Calculated properties

| Compound | System | Theory | Result |
|---|---|---|---|
| gas-phase protolysis Rh(C2H4)2(acac) + HBr → Rh(C2H4)2Br + Hacac | Hacac: acetylacetone (enol), acac: acetylacetonate | ωB97X-D3(BJ) | Rh-O distance (reacting bond in the first reactant) 2.05 Å; Rh-O Mayer bond order (reacting bond in the first reactant) 0.72; Hirshfeld charge on the Rh in the first reactant 0.36 e; H-Br distance (reacting bond in the second reactant) 1.42 Å; H-Br Mayer bond order (reacting bond in the second reactant) 0.99 |
| gas-phase reaction between Rh(hfac)(CO)2 and Al(CH3)2Cl that forms RhCl(CO)2 and Al(hfac)(CH3)2 | hfac: hexafluoroacetylacetonate | ωB97X-D3(BJ) | Rh-O distance (reacting bond in the first reactant) 2.05 Å; Rh-O Mayer bond order (reacting bond in the first reactant) 0.74; Hirshfeld charge on the Rh in the first reactant 0.25 e; Al-Cl distance (reacting bond in the second reactant) 2.11 Å; Al-Cl Mayer bond order (reacting bond in the second reactant) 1.14; Hirshfeld charge on the Al in the second reactant 0.58 e |